We ran r2SCAN+rVV10 on a (01-18)-oriented Rb3Ga2As2 surface (space group R-3m) and found that its work function φ is 2.62 eV.

We ran DFT (r2SCAN) on high-temperature barium metagermanate and found that its bulk modulus is 56 GPa.

We ran r2SCAN+U on Ba2GdMoO6 (space group C2/m) and found that its calculated band gap Eg is 0.87 eV.

When TbHBr2 (space group P6_3/mmc) is calculated with DFT (r2SCAN) (remark: 4f moments left out), the magnetization M is 0.00 Bohr magnetons per atom.